First-principles data

r2SCAN meta-GGA predicts that zinc indium selenide [P4̄2m, tetragonal] (under biaxial strain of -2% in the (001) plane) has an energy relative to the unstrained structure of 3.866 meV atom⁻¹ and a ⟨σ_∥⟩ (tension positive) of -1.160 GPa.
r2SCAN-L predicts that delafossite silver indium oxide [R3̄m, rhombohedral] (under biaxial strain of +1.6% in the (112̄0) plane) has an energy relative to the unstrained structure of 5.702 meV atom⁻¹ and a ⟨σ_∥⟩ (tension positive) of 3.837 GPa.
vdW-DF2 predicts that Mg₄SSe₃ [Pm3̄m, cubic] (under uniaxial strain of -1.5% in the [001] direction) has an energy relative to the unstrained structure of 1.304 meV atom⁻¹ and a uniaxial stress (tension positive) of -1.327 GPa.
SevenNet-l3i5 (machine-learned potential) predicts that SiN2 [Pa-3] (+1% uniaxial strain along [111]) has an energy relative to the unstrained structure of 1.476 meV atom⁻¹ and a uniaxial stress (tension positive) of 6.272 GPa.
PET-OMat-S (machine-learned potential) gives AcSCl [F4̄3m, cubic] (under biaxial strain of -0.5% in the (111) plane) an energy relative to the unstrained structure of 0.313 meV atom⁻¹ and a ⟨σ_∥⟩ (tension positive) of -0.342 GPa.
BEEF-vdW gives monoclinic Ba₂BiTaO₆ (under uniaxial strain of -1% in the [001] direction) an energy relative to the unstrained structure of 0.852 meV atom⁻¹ and a uniaxial stress (tension positive) of -1.568 GPa.
DFT (PBEsol) predicts that Sc₂AlN₃ [Immm, orthorhombic] (under uniaxial strain of +3.6% in the [010] direction) has an energy relative to the unstrained structure of 11.23 meV atom⁻¹ and a uniaxial stress (tension positive) of 9.343 GPa.
PBEsol+D3 predicts that BaSe2S [P-421m] (-3% uniaxial strain along [100]) has an energy relative to the unstrained structure of 2.648 meV atom⁻¹ and a uniaxial stress (tension positive) of -1.039 GPa.
r2SCAN meta-GGA predicts that wurtz-stannite Ag₂CdSiS₄ (+2.4% biaxial strain in (010), no Poisson relaxation) has an energy relative to the unstrained structure of 10.20 meV atom⁻¹ and a ⟨σ_∥⟩ (tension positive) of 2.921 GPa.
MACE-MPA-0 (machine-learned potential) predicts that Ba₂OsBiO₆ [R3̄, rhombohedral] (+1.5% axial strain along [11̄00] at fixed cross-section) (remark: not the ground state) has an energy relative to the unstrained structure of 2.000 meV atom⁻¹ and a uniaxial stress (tension positive) of 2.702 GPa.
r2SCAN meta-GGA predicts that Cd2Mg3S2Te3 [R3m] (+2% biaxial strain in the (0001) plane) has an energy relative to the unstrained structure of 5.696 meV atom⁻¹ and a ⟨σ_∥⟩ (tension positive) of 1.490 GPa.
r2SCAN meta-GGA gives KNaTa₂O₆ [Fm3̄m, cubic] (-4.5% biaxial strain in (001), no Poisson relaxation) an energy relative to the unstrained structure of 104.6 meV atom⁻¹ and a ⟨σ_∥⟩ (tension positive) of -33.14 GPa.
DFT (PBEsol) predicts that Ge₂SiN₄ [Fd3̄m, cubic] (under biaxial strain of +2% in the (111) plane) has an energy relative to the unstrained structure of 14.75 meV atom⁻¹ and a ⟨σ_∥⟩ (tension positive) of 12.09 GPa.
WC predicts that Rb4SSe [P4/mmm] (+0.5% biaxial strain in the (001) plane) has an energy relative to the unstrained structure of 0.163 meV atom⁻¹ and a ⟨σ_∥⟩ (tension positive) of 0.158 GPa.
GFN1-xTB (tight binding) gives Pb₅SnTe₆ [C2/m, monoclinic] (under biaxial strain of +0.75% in the (100) plane) an energy relative to the unstrained structure of 0.789 meV atom⁻¹ and a ⟨σ_∥⟩ (tension positive) of 0.586 GPa.
rev-vdW-DF2 predicts that rhombohedral tungsten disulfide ([11̄00]–[112̄0] shear strain: +3%) has an energy relative to the unstrained structure of 4.787 meV atom⁻¹ and a shearing stress (τ) of 2.843 GPa.
BKS (force field) gives beta-cristobalite SiO2 [I-42d] (+1.6% biaxial strain in the (001) plane, other dimensions held) (remark: doubtful) an energy relative to the unstrained structure of 9.486 meV atom⁻¹ and a ⟨σ_∥⟩ (tension positive) of 5.460 GPa.
TM gives Al₂PSb [P3m1, trigonal] (under uniaxial strain of -1.5% in the [112̄0] direction) an energy relative to the unstrained structure of 1.693 meV atom⁻¹ and a uniaxial stress (tension positive) of -1.499 GPa.
WC predicts that rhombohedral lanthanum gallate (under biaxial strain of +1.2% in the (0001) plane) has an energy relative to the unstrained structure of 3.846 meV atom⁻¹ and a ⟨σ_∥⟩ (tension positive) of 4.253 GPa.
DFT-LDA predicts that MgZnO2 [Pmmn] (+1.5% biaxial strain in the (100) plane) has an energy relative to the unstrained structure of 5.031 meV atom⁻¹ and a ⟨σ_∥⟩ (tension positive) of 5.714 GPa.
DFT (PBEsol) predicts that B₂PSb [R3m, rhombohedral] (+4.5% biaxial strain in (0001), no Poisson relaxation) has an energy relative to the unstrained structure of 54.97 meV atom⁻¹ and a ⟨σ_∥⟩ (tension positive) of 12.12 GPa.
DFT (PBEsol) gives antifluorite lithium telluride (under biaxial strain of -1% in the (001) plane) an energy relative to the unstrained structure of 0.749 meV atom⁻¹ and a ⟨σ_∥⟩ (tension positive) of -0.543 GPa.
PET-OMat-S (machine-learned potential) predicts that GaAl₆BN₈ [P4̄m2, tetragonal] (under biaxial strain of -1% in the (001) plane) has an energy relative to the unstrained structure of 2.147 meV atom⁻¹ and a ⟨σ_∥⟩ (tension positive) of -3.471 GPa.
EAM (force field) gives D019 WCo3 [P63/mmc] (+3% biaxial strain in the (10-10) plane) an energy relative to the unstrained structure of -61.52 meV atom⁻¹ and a ⟨σ_∥⟩ (tension positive) of -0.596 GPa.
HSE06+D3(BJ) predicts that V₂MoTe₆ [C2/m, monoclinic] (under uniaxial strain of -1.5% in the [010] direction) has an energy relative to the unstrained structure of 2.223 meV atom⁻¹ and a uniaxial stress (tension positive) of -2.046 GPa.
vdW-DF3-opt2 predicts that germanium selenide [R3̄m, rhombohedral] ([11̄00]–[112̄0] shear strain: +3.6%) has an energy relative to the unstrained structure of 3.759 meV atom⁻¹ and a shearing stress (τ) of 1.422 GPa.
DFT (PBEsol) predicts that RuPd₅ [P6̄2m, hexagonal] (under uniaxial strain of -1.5% in the [112̄0] direction) has an energy relative to the unstrained structure of 2.286 meV atom⁻¹ and a uniaxial stress (tension positive) of -3.374 GPa.
DFT (PBEsol) predicts that chalcopyrite MgSiN2 [I-42d] (+1% biaxial strain in the (001) plane) has an energy relative to the unstrained structure of 0.997 meV atom⁻¹ and a ⟨σ_∥⟩ (tension positive) of 1.514 GPa.
DFT (PBEsol) gives K₃HCl₂ [P3̄m1, trigonal] (under uniaxial strain of -0.75% in the [112̄0] direction) an energy relative to the unstrained structure of 0.097 meV atom⁻¹ and a uniaxial stress (tension positive) of -0.149 GPa.
PET-MAD-S 1.6 (machine-learned potential) predicts that Pb4SSe2Te [P4/mmm] (+0.5% biaxial strain in the (001) plane) has an energy relative to the unstrained structure of 0.556 meV atom⁻¹ and a ⟨σ_∥⟩ (tension positive) of 0.579 GPa.
DFT-LDA predicts that magnesium boron nitride [P4/mmm, tetragonal] (under biaxial strain of -1.5% in the (001) plane) has an energy relative to the unstrained structure of 4.319 meV atom⁻¹ and a ⟨σ_∥⟩ (tension positive) of -4.605 GPa.
PET-OMat-S (machine-learned potential) predicts that B19 TiAu (under biaxial strain of -3% in the (100) plane) has an energy relative to the unstrained structure of 23.48 meV atom⁻¹ and a ⟨σ_∥⟩ (tension positive) of -7.735 GPa.